Calculated properties

| Crystal | Space group | System | Theory | Remark | Result |
|---|---|---|---|---|---|
| a 6-atom Cu cluster on bare β-Si3N4(0001) | - | lowest form found, unreacted with the surface | GGA-PBEsol | the same calculation in r2SCAN+rVV10 missed its lab check; the program warned about an electronic state; the surface is metastable, as it has a lower form | ΔE for detaching one adatom to infinite separation on the surface 0.11 eV |
| methylated amorphous SiO2 as a model for SiOCH, with 2.8 Si–CH3 nm⁻² and 1.4 OH nm⁻² | - | reaction O-H* + Hf(NMe2)4 → O-Hf(NMe2)3* + HNMe2 (Hf(NMe2)4 = tetrakis(dimethylamido)hafnium) at a full inhibitor layer of butylphosphonic acid (bound by BuPO3H2 + OH* → PC4H10O3* + H2O; 0.7 per nm²), surface cell area 1.45 nm², p = 10 Pa | transition-state theory on r2SCAN+rVV10 | not checked against measurements; from a constrained structure, not a true saddle; one patch of a glass that a learned potential made; the slab may have a lower form; the top may be a constrained point on the way into the layer; with estimated vibrations | log₁₀ of the Arrhenius prefactor for the surface reaction starting from the adsorbed state, in s⁻¹, at 250 °C 9.9; log k (base 10, k in s⁻¹) for the surface reaction from the adsorbed state at 250 °C 5.4 |
| H-passivated Si(100)-2×1 with each dimer atom bonded to one H | - | HfCl4 adsorbed on a full inhibitor layer of butylphosphonic acid (bound by BuPO3H2 + H* → PC4H10O3* + H2; 5.1 per nm²), less one molecule per cell,, lateral cell area: 1.18 nm² | transition-state theory on ωB97M-V//r2SCAN+rVV10 | not checked against measurements; with estimated vibrations | Arrhenius parameter Ea of molecular desorption at 250 °C 1.32 eV; common logarithm of k_des in s⁻¹ for the molecularly adsorbed species leaving intact at 150 °C 1.6; common logarithm of k_des in s⁻¹ for the molecularly adsorbed species leaving intact at 250 °C 4.6; common logarithm of k_des in s⁻¹ for the molecularly adsorbed species leaving intact at 350 °C 6.7 |
| indium gallium zinc oxide | R3m | Nb_In | HSE | - | shortest Nb–O bond length, q = +2 1.96 Å; Nb off-site displacement, q = +2 0.10 Å; shortest Nb–O bond length, q = +1 2.05 Å; Nb off-site displacement, q = +1 0.05 Å |
| silicon carbide | F-43m | C recoil, coordination 4 Si, 184-atom box, 0 K, recoil angle ≈3° to [100] and 52° to a PKA-to-neighbor bond vector, impact parameter b = 0.2 Å for C 4.3 Å ahead | r2SCAN molecular dynamics | not checked against measurements; from the kinematics of one head-on collision with a free atom | E_min of H ions to transfer Ed (any surviving defect) 63.0 eV; E_min of He ions to transfer Ed (any surviving defect) 24.0 eV; E_min of B ions to transfer Ed (any surviving defect) 18.0 eV; E_min of F ions to transfer Ed (any surviving defect) 19.0 eV; E_min of Ar ions to transfer Ed (any surviving defect) 25.3 eV; E_min of As ions to transfer Ed (any surviving defect) 37.8 eV |
| tetragonal (P42/nmc) Hf0.5Zr0.5O2 with Al on 9.38% of the cation sites and P on 9.38% of the cation sites | - | stress-free, one quasi-random Hf13Zr13Al3P3O64 cell | r²SCAN | not checked against measurements; the tetragonal cell is distorted, and is tetragonal only on average | mean electronic dielectric constant 4.55 |
| amorphous In-Zn oxide (In:Zn = 1:3) | - | In atom (bonded to 5 O; to 6 O without the defect; 2.81 Å from the defect) at an O vacancy (charge +2; the missing O was bonded to 2 In and 2 Zn; nearest metals In at 1.6 Å, Zn at 2.8 Å, In at 2.8 Å, Zn at 3.2 Å and Zn at 3.2 Å) | HSE06 on r2SCAN geometries | such values missed their lab check, which had only other elements; a learned potential made the glass; includes a lasting rearrangement of the glass | QCC C_Q for In-115 -162 MHz |
| hydrogenated amorphous silicon carbonitride (a-SiCN:H, 39 at.% H, Si36N22C28H54 cell) | - | reaction Si-H + HCl → Si-Cl + H2 of one molecule with one Si-H bond, at one 1.49 Å bond picked for a low transition state, with the attacked Si bonded to 1 H, 1 N and 2 C, and the leaving H to 1 Si, before the molecule comes | r2SCAN+rVV10 | the glass is a bond-switching model | q_Bader(attacked Si) 2.83 e; Bader charge of the leaving hydrogen -0.68 e |
| hydroxylated (0001) surface of wurtzite ZnO with 5.6 bridging OH groups per nm² | - | O atom (in C2H5O3Zn; bonded to C and O) of the adsorbed product of the step O-ZnEt* + O3 → O-Zn(OOOEt)* (earlier: ZnEt2 binds at O-H and loses Et as C2H6), coverage = 0.92/nm2 | r2SCAN+rVV10 | the slab has an unscreened polarization field; the product may have lower forms | O-C bond distance 1.43 Å; O–O bond length 1.47 Å; height z (z = 0 at the top heavy atom of the adsorbate-free surface) 2.5 Å |
| amorphous In-Ga-O with In:Ga = 1:5 | - | O atom (of those within 4 Å) whose 1s level changes most at an O vacancy holding one H (charge -1; with two electrons trapped on metals) | LAK ΔSCF on r2SCAN geometries | not checked against measurements; a learned potential made the glass; without the cell's charged background, about 0.2 eV higher per unit of positive charge; some sites include a lasting rearrangement of the glass; most sites are probably less stable than at charge +1 | O 1s ⟨ΔEb⟩ over 6 sites (zero at the mean O binding energy of the film without defects) -0.46 eV; shift in O 1s core-electron binding energy (ΔCEBE) from the O average of the film without defects, minimum of 6 sites -0.94 eV; O 1s core-level shift (CLS) from the mean O 1s BE of the defect-free film, maximum across 6 sites 0.16 eV |
| gas-phase reaction YCp2I → YCp2 + I | - | - | a collision-limit estimate on ωB97M-V//PBE0-D3(BJ) | not checked against measurements | log10 k∞ (s⁻¹), upper bound, 200 °C -27.4; log10 k∞ (s⁻¹), upper bound, 300 °C -19.7; log10 k∞ (s⁻¹), upper bound, 400 °C -14.3 |
| gaseous RhF(OH) | - | name: fluoro(hydroxo)rhodium | r2SCAN-D4//ωB97X-D3(BJ) | not checked against measurements | VIE 9.75 eV; adiabatic ionization energy 9.64 eV; vertical electron affinity 2.08 eV; adiabatic electron affinity 2.24 eV; vertical detachment energy of the anion 2.40 eV |
| SiMe3(OMe) adsorbed on hydroxylated monoclinic HfO2(-111), with 2.3 terminal OH and 2.3 bridging OH per nm² | - | molecularly adsorbed at 0.76 per nm² | r2SCAN+rVV10 | at best metastable, as a reacted form is lower in r2SCAN+rVV10 | Bader charge on the adsorbate (net, positive for electron loss) 0.04 e; adsorption-induced change in vacuum level, ΔE_vac -0.75 eV |
| amorphous phase of In-Ga-Zn-O with 2:1:1 cation stoichiometry | - | O atom (bonded to 2 In and 1 Ga at 1.83 to 2.17 Å), melt-quench model no. 7, without defects | LAK on r2SCAN geometries | such values missed their lab check; a learned potential made the glass | oxygen-17 quadrupolar coupling C_Q 5.57 MHz |
| rock-salt lutetium monosulfide | - | - | RPBE + Boltzmann transport | the same calculation in r2SCAN missed its lab check; the phonons aren't converged; the mean free path is too short for Boltzmann transport to be reliable | electron mean free path λ at 295 K, from the ρλ product and the phonon-limited resistivity 2.80 nm; current-weighted mean electron scattering length λ_mfp at 295 K 2.88 nm |
| the reaction N2* → 2 N* on Mo(321) | - | - | harmonic transition-state theory on RPBE//rev-vdW-DF2 | - | log10 of the rate constant of the forward reaction in s⁻¹ at 200 °C 10.9; log10 of the rate constant of the forward reaction in s⁻¹ at 300 °C 11.3; log10 of the rate constant of the forward reaction in s⁻¹ at 400 °C 11.6; 300 °C reverse rate constant per site at unit coverages, log10(k/s⁻¹) -3.2; log10 of the fraction of gas-phase collisions with the surface that lead to reaction at 300 °C 0.0 |
| amorphous In-Ga-Zn oxide (In:Ga:Zn = 3:2:1) | - | O atom (bonded to 1 In and 2 Ga; to 2 Ga without the defect; 3.72 Å from the defect) at an O vacancy (charge +2; the missing O was bonded to 2 In, 1 Ga and 1 Zn; nearest metals Zn at 2.5 Å, In at 2.8 Å, Ga at 2.8 Å, In at 3.3 Å and In at 3.5 Å) | LAK on r2SCAN geometries | such values missed their lab check; a learned potential made the glass; includes a lasting rearrangement of the glass | oxygen-17 quadrupolar coupling C_Q 6.32 MHz |
| the reaction CH3NC(CH3)(O)NCH3* → Me-amd* + O* on Ru(10-11) | - | Me-amd: N,N'-dimethylacetamidinate | RPBE//rev-vdW-DF2 | not checked against measurements | reaction energy for separately adsorbed reactants and products -1.22 eV |
| antipolar orthorhombic (Pbca) HfO2 with Al on 6.25% of the cation sites, Y on 6.25% of the cation sites and compensating vacancies on 3.12% of the O sites | - | stress-free, one quasi-random Hf28Al2Y2O62 cell | r2SCAN+rVV10 | - | average Bader charge of Al 2.60 e; average Bader charge of Hf 2.72 e; average Bader charge of Y 2.25 e; average Bader charge of O -1.39 e |
| the gas-phase dissociative ionization e⁻ + IrO(OH) → IrO + OH⁺ + 2 e⁻ | - | - | PBE0-D3(BJ)//ωB97X-D3(BJ) | not checked against measurements; a ground state's spin is unsure | thermochemical threshold Eth(0 K) 17.27 eV |
| RuO4 adsorbed on Al-terminated RuAl(100) precovered with 22.3 Ru per nm² | - | 1.07 nm² cell | optB88-vdW//rev-vdW-DF2 | the same calculation in rev-vdW-DF2 missed its lab check on clean surfaces; the program warned about an electronic state; it may split as it lands; the layer is metastable | adsorption energy E_ads (negative = bound) -8.40 eV |
| the reaction Al(CH3CH(CH2)CH3)2Cl* → Al(CH3CH(CH2)CH3)Cl* + CH3CH(CH2)CH3* on Al/Sc-terminated Al3Sc(111) | - | - | rev-vdW-DF2 | this method puts whole depositions too far uphill | reaction energy for separately adsorbed reactants and products -0.04 eV |
| wz-ZnO with a cation-site Mg concentration of 16.7% | - | (0001)-oriented film at +2% biaxial strain, single Zn40Mg8O48 special quasirandom structure | DFT-LDA | not checked against measurements | static dielectric tensor component ε11 = ε22 at constant strain (3 ∥ c) 8.67; ε33^S (static) 9.79 |
| niobium metal | Im-3m | - | PBEsol on rescaled r2SCAN geometries | not checked against measurements | bulk Sharvin conductance per unit area in the [110] direction at room temperature 1.91 ×10¹⁵ S/m² |
| unsaturated bond on a Si atom bonded to three other Si atoms, close to the interface of HfO2 on Si(001) | - | 0.6 Å into the Si from interface 1, the upper (001) face of Si against HfO2, total charge +1, reaction: among the atoms of Si-H + H on an anion, a step that breaks Si-H and O-H and forms Si-H and O-H | HISS | one path at one site in one model; the reactants have a lower arrangement; the end differs between HSE06 and r2SCAN; the same calculation in HSE06 missed its lab check | reaction energy 0.00 eV |
| molybdenite (molybdenum disulphide) | P63/mmc | O_S–W_Mo complex, 2H polytype, at the measured lattice, charge 0, Cs symmetry, local vibrational mode: the 2nd highest of 3 | RPBE | may lie within the host's longitudinal optical band | ν_harm 478 1/cm |
| amorphous Ga-Zn-O with Ga:Zn = 1:1 | - | Ga atom (neighbours O at 1.79, 1.83 and 1.86 Å; nearest metal Zn at 2.69 Å; 1.68 Å from the defect) with the most spin in its sphere at an O vacancy (charge +1; the missing O was bonded to 2 Ga and 1 Zn; nearest metals Ga at 1.7 Å, Ga at 1.9 Å, Zn at 2.6 Å, Zn at 2.8 Å and Ga at 3.3 Å) | HSE06 on r2SCAN geometries | not checked against measurements; a learned potential made the glass; it may ionize in a larger cell; this method's Ga and In couplings were 30 to 70% too small in two measured radicals; the isotropic part lacks core polarization; this form is never the stable one in HSE06 | isotropic component of the ⁶⁹Ga hyperfine coupling tensor 1468 MHz; smallest-magnitude principal value of the ⁶⁹Ga hyperfine tensor 1407 MHz; ⁶⁹Ga HFC tensor principal value of intermediate magnitude 1410 MHz; principal ⁶⁹Ga HFCC (largest in magnitude) 1588 MHz |
| HfO2, polar orthorhombic Pca21 structure, O sublattice 3.12% vacant with no charge compensation | - | coherent with the polar phase's (001) plane at 0% biaxial strain, in its own energetically preferred orientation, Hf32O62 simulation cell | GGA-PBEsol | not checked against measurements | shortest lattice parameter of the pseudocubic cell 5.014 Å; bpc (apc ≤ bpc ≤ cpc) 5.023 Å; largest pseudocubic lattice parameter 5.227 Å |
| gas-phase reaction [Al(OH)3]2 → 2 Al(OH)3 | - | - | a collision-limit estimate on ωB97M-V//PBE0-D3(BJ) | not checked against measurements | log10 k∞ (s⁻¹), upper bound, 200 °C -8.4; log10 k∞ (s⁻¹), upper bound, 300 °C -3.7; log10 k∞ (s⁻¹), upper bound, 400 °C -0.5 |
| otherwise hydrogen-covered silicon (001)-(2×1) surface | - | reaction H2O(g) → OH* + H* (dissociative adsorption) at the two atoms of one dimer (bare Ge and bare Ge), 2.36 nm² slab cell | rev-vdW-DF2//r2SCAN+rVV10 | not checked against measurements | adsorption energy before reaction (negative if bound) -0.51 eV; energy change on going from the separated reactants to the product -1.18 eV |
| amorphous SiBCN with 8% H (modelled as Si28B24N54C8H10) | - | reaction Si-N + H2 → Si-H + H-N of one molecule with one Si-N bond, at one 1.77 Å bond picked as typical, with the attacked Si bonded to 4 N, and the leaving N to 1 B and 2 Si at angles of 110° and 130° to the bond | r2SCAN on r2SCAN+rVV10 geometries | barely checked against measurements; the glass is a bond-switching model; this glass's gap and easiest reactions may be those of defects; probably about 0.2 eV too low, to judge by coupled cluster on molecules; the highest of 2 saddles; the attacked bond doesn't fully break | reaction barrier measured from the free molecule and the empty glass 2.79 eV; energy barrier relative to the most stable pre-reaction complex at the bond 2.86 eV |
| interstitial O in a stack of amorphous SiO2 between W(110) electrodes with 1.8 more O per nm² | - | 1.2 Å from the electrode's outer plane at interface 1, 8.8×10¹³ per cm² | HSE | one site in one model; not checked against measurements | formation energy with EF at the electrode Fermi level, relative to O2 molecules -4.01 eV |